{"formula": "indium gallium zinc oxide", "sg": "R3m", "case": "Gd_Ga center", "xc": "HSE", "distance between Gd and its nearest neighbor O in the 0 charge state [Å]": 2.14, "displacement of Gd from the lattice site in charge state 0 [Å]": 0.06}
{"formula": "AlN(10-10), with one OH on each top Al and one H on each top N, after replacing 2.2 OH per nm² by Cl", "case": "reaction OH(surface) + HCl(g) → Cl(surface) + H2O(g), cell area 0.93 nm²", "xc": "RPBE//r²SCAN+rVV10", "remark": "not checked against measurements; the starting surface has a lower form", "mean differential reaction energy over the range from zero to this coverage [eV]": -0.09, "mean energy change of the reaction on going from 1.1 nm⁻² to this coverage [eV]": -0.07}
{"formula": "isolated Ar⁰–Os⁰ atom pair", "case": "lowest electronic state found, relative to the separated-atom limit", "xc": "scalar-relativistic r²SCAN", "remark": "not checked against measurements; lacks spin-orbit coupling, which matters here", "energy relative to the separated atoms at R = 1 Å [eV]": 139.9, "energy relative to the separated atoms at R = 1.1 Å [eV]": 88.71, "energy relative to the separated atoms at R = 1.2 Å [eV]": 57.31, "energy relative to the separated atoms at R = 1.3 Å [eV]": 37.46, "energy relative to the separated atoms at R = 1.4 Å [eV]": 24.67, "energy relative to the separated atoms at R = 1.5 Å [eV]": 16.37}
{"formula": "amorphous In-Ga-O with In:Ga = 2:1", "case": "O atom (bonded to 3 In and 1 Ga; 2.89 Å from the defect) at an O vacancy holding one H (charge -1; as H on metal; the missing O was bonded to 2 In and 1 Ga; nearest metals In at 1.8 Å, In at 2.2 Å, Ga at 2.9 Å, Ga at 3.2 Å and Ga at 3.2 Å)", "xc": "LAK on r²SCAN geometries", "remark": "such values missed their lab check; a learned potential made the glass; it may ionize in a larger cell; metals trap two of the electrons, and in HSE06 such forms are almost never as stable as charge +1", "¹⁷O QCC (C_Q) [MHz]": -3.50}
{"formula": "dissociation of an isolated Rh(allyl) molecule into atomic rhodium and an allyl radical", "xc": "PBE0-D3(BJ)//ωB97X-D3(BJ)", "remark": "not checked against measurements; a ground state's spin is unsure; an atom's spin-orbit lowering may be too small", "dissociation energy at 0 K [eV]": 2.88}
{"formula": "clean Si-Co-Si trilayer-terminated CoSi₂(111)", "case": "C atom (in CH3Al; bonded to 3 H and Al) of reacted AlHMe2 (split into CH3Al (on Co and Si), H (on Co and Si) and CH3 (on Si)), adsorbate coverage of 0.91 per nm²", "xc": "r²SCAN+rVV10", "remark": "other products may be lower", "carbon–hydrogen bond length [Å]": 1.09, "carbon–aluminum bond length [Å]": 1.95, "z − z(top heavy atom of the adsorbate-free surface) [Å]": 3.1}
{"formula": "Mo2N", "sg": "I41/amd", "case": "dissolved W, rich limits set by the pure elements or spontaneous vacancies, ignoring other compounds", "xc": "r²SCAN", "remark": "this method missed its lab check; the host's order may not be its lowest; the perfect host can distort, which makes this less sure; may not be converged with the cell's size; this route is in doubt", "Q (V_Mo mechanism, equilibrium, Mo-rich, from the most stable site) [eV]": 2.95, "activation energy for Mo-vacancy-mediated diffusion at equilibrium under N-rich conditions, referenced to the most stable site [eV]": 2.93}
{"formula": "monoclinic hafnium oxide", "sg": "P2₁/c", "case": "N_O-C_O complex, charge 0, spin 1/2, on the O site with 4 Hf at a mean 2.20 Å and the O site with 3 Hf at a mean 2.08 Å, about C1 symmetry, nucleus: Hf with 5 O at 2.02 to 2.40 Å, 1 N at 2.09 Å and 1 C at 2.17 Å, 2.17 Å from the atom with the most spin", "xc": "HSE", "remark": "this charge is never the stable one; the isotropic part lacks core polarization", "¹⁷⁷Hf A-tensor eigenvalue of smallest magnitude [MHz]": -10.6, "principal component of A(¹⁷⁷Hf) with the second-largest magnitude [MHz]": -11.5, "principal component of A(¹⁷⁷Hf) with the largest absolute value [MHz]": -11.9}